| formula | symmetry | system | experiment | theory | remark | result |
|---|---|---|---|---|---|---|
| CsNa₂AsO₄ | I4̄2m | - | - | r²SCANh | - | calculated smallest direct gap 4.943 eV |
| C6H4N2O | P21/c | - | - | B1WC | - | calculated smallest direct gap 3.609 eV |
| W₂S₃Se | Cm | (100) plane strained biaxially by -1.2% | - | HSE06@PBE | - | calculated smallest direct gap 1.975 eV |
| corundum-type indium sesquioxide | - | +1.5% [0001]/[11̄00] shear strain | unstrained In2O3 (Ia-3): band gap 2.7 eV | r²SCAN0 | - | calculated smallest direct gap 3.875 eV |
| Hg₂Zn₃Se₃Te₂ | Cm | - | - | HSE06 | - | calculated smallest direct gap 0.834 eV |
| zirconium tin platinum sulfide ZrSnPtS₆ | P3m1 | - | - | ωB97X | - | calculated smallest direct gap 6.552 eV |
| Ge₂S₃H₂ | R3̄ | (0001) plane strained biaxially by +1.5% | - | GW (G0W0 from r²SCAN) | - | calculated smallest direct gap 4.786 eV |
| Rb₂LiAsF₆ | Fm3̄m | uniaxially strained by -3.6% along [001] | - | PBEsol | - | calculated smallest direct gap 4.876 eV |
| SrAg₂SiO₃Se | P1 | - | - | HSE06 | doubtful | calculated smallest direct gap 2.100 eV; harmonic average of the effective mass of holes over crystal directions 0.774 m_0 |
| barium calcium mercury arsenide BaCaHgAs₂ | Cmc2₁ | - | - | LAK | - | calculated smallest direct gap 0.735 eV |
| Ca3HfMn2O9 | P-3m1 | on the lattice of Sr3HfMn2O9 | - | HSE06 | - | calculated smallest direct gap 3.340 eV; largest single-site spin moment (m_max) 2.887 Bohr magnetons |
| magnesium orthostannate | C2/m | - | - | HSE06 | - | calculated smallest direct gap 4.528 eV; harmonic average of the effective mass of holes over crystal directions 1.869 m_0 |